Calculated properties

the study of doping limits (r²SCAN+rVV10, against HSE06's band edges) gives AgIn5Se4S4 (P-42m) an EC − EF at the n-type doping limit of -0.191 eV and a lowest Fermi level attainable by p-type doping, referenced to the VBM of 0.33 eV.
the study of doping limits (r²SCAN, against HSE06's band edges) gives NaGeTaO5 (C2/c) an EC − EF at the n-type doping limit of 0.88 eV.
the study of doping limits (r²SCAN, against HSE06's band edges) predicts that PbTeO3 (P41) has an EC − EF at the n-type doping limit of 0.90 eV and a lowest Fermi level attainable by p-type doping, referenced to the VBM of 1.41 eV.
the study of doping limits (r²SCAN, against HSE06's band edges) gives tetraboron carbide (Cm) an EC − EF at the n-type doping limit of 2.326 eV and a lowest Fermi level attainable by p-type doping, referenced to the VBM of -0.58 eV.